formula	space group	system	method	remark	result
gas-phase dissociation Te(OH)(OtBu)⁻ → Te(OtBu) + OH⁻	-	-	ωB97M-V//ωB97X-D3(BJ)	not checked against measurements	energy change on dissociation at 0 K 2.19 eV
4H-silicon carbide	P6<sub>3</sub>mc, No. 186	silicon-on-carbon antisite next to magnesium incorporated on the silicon sublattice, 4H polytype, charge +1, spin 1/2, on the hexagonal site of Si and the quasi-cubic site of C, about Cs symmetry, nucleus: Si with 4 C at 1.88 to 1.89 Å, 5.0 Å from the atom with the most spin, mean of 2 alike	r2SCAN on HSE06 geometries	this charge is never the stable one; the isotropic part lacks core polarization	isotropic ²⁹Si hyperfine parameter A<sub>iso</sub> -16.0 MHz; ²⁹Si anisotropic hyperfine parameter b (with A∥ = a + 2b) -2.51 MHz
post-reaction complex for the gas-phase ligand metathesis GaH<sub>2</sub>(CH<sub>3</sub>) + AlH<sub>3</sub> → GaH<sub>3</sub> + AlH<sub>2</sub>(CH<sub>3</sub>)	-	calculated as a singlet	ωB97X-D3(BJ)	-	Mayer bond order for the additional inter-reactant H-Al bond 0.45; Hirshfeld charge of the first reactant fragment -0.05 e
O vacancy with 2 added F atoms near the monoclinic HfO<sub>2</sub>(001)/amorphous SiO<sub>2</sub> interface	-	distance from interface 1 into the amorphous SiO<sub>2</sub>: 0.6 Å	HISS	one site in one model; involves a charge at which the stack's own anions bond to each other; the same calculation in HSE06 missed its lab check	E<sub>t</sub> − E<sub>V</sub> (+2/0, m-HfO<sub>2</sub>) 1.51 eV
MoO2F2 adsorbed on Mo(110) precovered with 7.1 CH3 per nm²	-	1.12 nm² cell	r2SCAN+rVV10//rev-vdW-DF2	the same calculation in rev-vdW-DF2 missed its lab check on clean surfaces	E<sub>ads</sub> (negative if bound) -3.58 eV
bixbyite indium oxide	-	zinc incorporated on the indium sublattice next to silicon incorporated on the indium sublattice, charge state 0, at the In site coordinated by 6 O at 2.13–2.23 Å	r2SCAN	-	Bader effective charge of an individual O atom at a distance of 1.1 Å from the defect center -1.51 e; Bader effective charge of an individual O atom at a distance of 2.4 Å from the defect center -1.28 e; Bader effective charge of an individual O atom at a distance of 2.5 Å from the defect center -1.49 e; Bader effective charge of an individual O atom at a distance of 2.6 Å from the defect center -1.49 e; average Bader charge of 2 O atoms 2.7 Å from the defect center -1.27 e; Bader effective charge of an individual O atom at a distance of 3.2 Å from the defect center -1.27 e
wurtzite gallium nitride	-	lithium incorporated on the gallium sublattice next to indium incorporated on the gallium sublattice, charge 0, spin 1, about C1 symmetry, nucleus: In with 4 N at 2.09 to 2.12 Å, part of the defect, 3.81 Å from the atom with the most spin	HSE06	-	indium-115 quadrupole coupling constant eQV_zz/h -81.7 MHz; η<sub>Q</sub> 0.41; N↑ − N↓ in the atom's Voronoi cell 0.001 electrons; s contribution to the site's PAW-sphere spin magnetisation -0.001 electrons; spin-up minus spin-down p occupation in the atom's PAW sphere 0.002 electrons; d contribution to the site's PAW-sphere spin magnetisation 0.002 electrons
H_i close to the Si(001)–Si<sub>2</sub>N<sub>2</sub>O boundary	-	0.5 Å into the Si from interface 1, bonded to 1 Si at charge +1 and to 1 Si at charge -1, E<sub>F</sub> at the Si VBM, vs. H<sub>2</sub> molecules	HISS	one site in one model; not checked against measurements	E<sub>f</sub> (q = 0) 0.88 eV
amorphous InGa<sub>3</sub>Zn<sub>2</sub>O<sub>8</sub> with an amorphous HfO<sub>2</sub> overlayer	-	In atom (bonded to 6 O at 2.05 to 2.35 Å; 3.6 Å from the defect's centre; 2.4 Å into the amorphous InGa3Zn2O8 from the interface) at an O vacancy with added 2 H (charge +4; 1.0 Å into the amorphous HfO2 from the interface) in a stack	HSE06 ΔSCF	atoms' shifts narrowly missed their lab check; one small model of the interface; includes a wider rearrangement of the stack; the passivant doesn't stay bonded at the defect	core-level shift (CLS) of In 3d from its mean binding energy inside the pristine (defect-free) amorphous InGa<sub>3</sub>Zn<sub>2</sub>O<sub>8</sub> 0.56 eV
gaseous SiCl3(NHtBu)	-	name: (tert-butylamino)trichlorosilane	binary-encounter-Bethe (BEB) theory on G0W0 levels//ωB97X-D3(BJ)	this method missed its lab check	maximum total electron ionization cross section σ<sub>max</sub> 26.5 Å²
amorphous In-Ga-Zn oxide (In:Ga:Zn = 2:3:1)	-	Ga atom (bonded to 4 O; 3.93 Å from the defect) at an O vacancy holding one H (charge -1; as H on metal; the missing O was bonded to 2 In and 2 Ga; nearest metals In at 1.6 Å, In at 2.1 Å, Ga at 2.2 Å, Ga at 2.3 Å and Zn at 3.4 Å)	r2SCAN	such values missed their lab check; a learned potential made the glass; metals trap two of the electrons, and in HSE06 such forms are almost never as stable as charge +1	gallium-71 quadrupolar coupling C_Q 20.9 MHz; asymmetry parameter η of the electric field gradient tensor 0.43
complex of Sb(N(CH<sub>3</sub>)<sub>2</sub>)3 with NH<sub>2</sub> formed ahead of the gas-phase abstraction Sb(N(CH<sub>3</sub>)<sub>2</sub>)3 + NH<sub>2</sub> → Sb(CH<sub>3</sub>NCH<sub>2</sub>)(N(CH<sub>3</sub>)<sub>2</sub>)2 + NH<sub>3</sub>	-	S = 1/2	PW6B95-D3(BJ)//ωB97X-D3(BJ)	not checked against measurements	ΔH_298 with respect to the isolated reactants -77.3 kJ/mol
divanadium nitride (V<sub>2</sub>N)	P-31m, No. 162	carbon interstitial defect, another low-energy site, C takes the site of one N and kicks it out, C with 6 V neighbors and 0.01 Å from the nearest ideal N site, host N off-lattice	r2SCAN	rough, from a coarse k-mesh	defect relaxation volume 5.1 Å³
SiO<sub>2</sub> model cluster SiF<sub>3</sub>-OSiH<sub>3</sub> at the first transition state of its silicon–oxygen bond cleavage by H<sub>3</sub>PO<sub>4</sub> in aqueous medium	-	no further explicit waters, etchant at 1 mol/L, associative path; at this point: Si-O forms	ωB97M-V/SMD//B3LYP-D4	-	Si–O(leaving group) Wiberg bond index 0.76; IAO net charge q(Si) of the central atom 2.07 e; charge of the departing O atom in the intrinsic atomic orbital basis -1.02 e; Wiberg bond order (WBO) of the forming silicon–oxygen bond 0.24
alpha-alumina	R-3c, No. 167	oxygen interstitial next to gallium incorporated on the aluminum sublattice, charge -1, spin 1/2, about C1 symmetry, nucleus: Ga with 6 O at 1.90 to 2.15 Å, part of the defect, 4.08 Å from the atom with the most spin	DD-PBE0 on HSE06 geometries	this charge is never the stable one	⁶⁹Ga nuclear quadrupole coupling eQV_zz/h 24.9 MHz; N↑ − N↓ in the atom's Voronoi cell 0.004 electrons
O vacancy occupied by a single H atom in amorphous In-Hf-Zn-O (In:Hf:Zn = 3:1:2)	-	H bound to Zn/Hf at 1.63/2.16 Å, q = -1, no O closer to H than the one at 2.52 Å	r2SCAN	a learned potential made the glass; this method's wavenumbers just missed their lab check	largest harmonic wavenumber of the hydrogen vibrations 1643 cm^-1; Bader charge of the hydrogen atom -0.52 e
wurtzite ZnO	P63mc	Au on Zn's site, net spin 1 μB at charge +2 and 0 μB at charge +1	HSE06	such energies were too low in their lab check	vertical emission energy for radiative capture of an electron by the defect in charge state +2 1.78 eV; E<sub>abs</sub> for hole photoemission to the valence band from q = +2 (vertical) 0.76 eV
a single Hf adatom on Ta(100)	-	-	transition-state theory on PBEsol with r2SCAN+rVV10's prefactor	the same calculation in r2SCAN+rVV10 missed its lab check on barriers	single-path hopping rate in the most favourable direction at 25 °C 1600 s⁻¹; single-path hopping rate in the most favourable direction at 100 °C 100000 s⁻¹; single-path hopping rate in the most favourable direction at 250 °C 1.1e+07 s⁻¹; single-path hopping rate in the most favourable direction at 400 °C 1.6e+08 s⁻¹
N3 Nb4	I4/mmm, No. 139	tin diffusion by exchange with a vacancy, on the Nb sublattice, in a pair with one Nb vacancy	PBEsol on r2SCAN geometries	the same calculation in r2SCAN missed its lab check	activation energy of diffusion at a fixed vacancy concentration 2.96 eV
zinc-blende Si<sub>0.5</sub>Ge<sub>0.5</sub>	-	cobalt incorporated on the silicon sublattice, an ordered alloy, charge -1, spin 1, about Cs symmetry, nucleus: Co with 4 Ge at 2.36 to 2.41 Å, part of the defect and with the most spin	r2SCAN on HSE06 geometries	transition-metal guests' couplings missed their lab check; the orbital term is left out, and may be large; in a test radical the isotropic part was over 25% off the all-electron value	A<sub>iso</sub>(⁵⁹Co) -37.8 MHz; b(⁵⁹Co) (defined by A<sub>∥</sub> = a + 2b) -28.0 MHz
hydroxylated (101) face of α-cristobalite (SiO<sub>2</sub>) bearing 4.9 Q³ silanols per nm²	-	etch step (*CH2)(*O)2SiF + CH3F(g) → (*CH2)(*O)SiF2 + *OCH3 (CH3F breaking the Si-O back bond; CH2 in place of one of the site's O neighbours), cell area 1.63 nm²	HSE06-D3(BJ)//r2SCAN+rVV10 with a ωB97M-V cluster correction	not checked against measurements	energy change on adsorption of the intact reactant (negative if bound) -0.40 eV; energy change on forming the product from the separated reactants 0.88 eV
Pca2_1 HfO<sub>2</sub> (101) slab in vacuum (8 cation layers)	-	c-axis polarization, substitution of 2 Cl for one O on both sides of the slab (1 per side, cell area 36 Å²)	one-shot HSE06 on r2SCAN+rVV10 orbitals and geometries	not checked against measurements; includes the effect of the field from its faces' net charge; the bare film is only metastable; it may have no barrier to the lower form; only metastable	substitution energy per O replaced with 2 Cl, relative to the clean slab, with HCl as reactant and H<sub>2</sub>O as by-product (negative if exothermic) -2.646 eV
bare anatase TiO2(101)	-	C atom (bonded to 2 H and 2 C; one of 2 alike) of intact adsorbed BuSH, coverage 0.86 per nm²	r2SCAN+rVV10	-	bond length d(C-H) 1.10 Å; C-C bond length (min) 1.52 Å; upper end of the C–C bond-length range 1.53 Å; perpendicular height above the outermost heavy atom of the adsorbate-free substrate 2.2 Å
amorphous indium gallium zinc oxide with an atomic ratio of In:Ga:Zn = 5:1:3	-	O atom (bonded to 4 In; 3.61 Å from the defect) at an O vacancy holding one H (charge -1; as H on metal; the missing O was bonded to 2 In and 2 Zn; nearest metals In at 1.7 Å, In at 2.0 Å, Zn at 2.3 Å, Zn at 2.9 Å and Ga at 3.6 Å)	HSE06 on r2SCAN geometries	such values missed their lab check; a learned potential made the glass; it may ionize in a larger cell; metals trap two of the electrons, and in HSE06 such forms are almost never as stable as charge +1; the sign means little, as η is near 1	NQCC C_Q for ¹⁷O 2.36 MHz